First-principles data

Q: What does the Boltzmann equation for a metal (r2SCAN, scaled by Ziman's formula, with PBEsol's spin-orbit correction) give for AlHf3N [Cmcm, orthorhombic]?
A: The r2SCAN Ziman electron-phonon resistivity at 77 K, SOC-corrected where applicable is 4.78 μΩ-cm.

Task: estimate the the Boltzmann equation for a metal (r2SCAN, scaled by Ziman's formula, with PBEsol's spin-orbit correction) result for Ba3Pd4Sb4 [C2/m, monoclinic].
Answer: r2SCAN Ziman electron-phonon resistivity at 77 K, SOC-corrected where applicable 14.55 μΩ-cm

Q: What does the Boltzmann equation for a metal (r2SCAN, scaled by Ziman's formula, with PBEsol's spin-orbit correction) give for YRe2 [P63/mmc]?
A: The r2SCAN Ziman electron-phonon resistivity at 77 K, SOC-corrected where applicable is 9.59 μΩ-cm.

Q: What does the Boltzmann equation for a metal (r2SCAN, scaled by Ziman's formula, with PBEsol's spin-orbit correction) give for Sb2Sc3Sn [Cmcm, orthorhombic] (spin-orbit: if heavy)?
A: The r2SCAN Ziman electron-phonon resistivity at 77 K, SOC-corrected where applicable is 10.26 μΩ-cm.

Q: What does the Boltzmann equation for a metal (r2SCAN, scaled by Ziman's formula, with PBEsol's spin-orbit correction) give for Sb3SiZr5 [P63/mcm, hexagonal]?
A: The r2SCAN Ziman electron-phonon resistivity at 77 K, SOC-corrected where applicable is 9.11 μΩ-cm.

Task: estimate the the Boltzmann equation for a metal (r2SCAN, scaled by Ziman's formula, with PBEsol's spin-orbit correction) result for ordered Hf0.75Ti0.25N [R-3m, rhombohedral].
Answer: r2SCAN Ziman electron-phonon resistivity at 77 K, SOC-corrected where applicable 2.97 μΩ-cm

Task: estimate the the Boltzmann equation for a metal (r2SCAN, scaled by Ziman's formula, with PBEsol's spin-orbit correction) result for merenskyite (PdTe2).
Answer: r2SCAN Ziman electron-phonon resistivity at 77 K, SOC-corrected where applicable 5.72 μΩ-cm

Q: What does the Boltzmann equation for a metal (r2SCAN, scaled by Ziman's formula, with PBEsol's spin-orbit correction) give for As4GeTh5 [Immm, orthorhombic]?
A: The r2SCAN Ziman electron-phonon resistivity at 77 K, SOC-corrected where applicable is 3.81 μΩ-cm.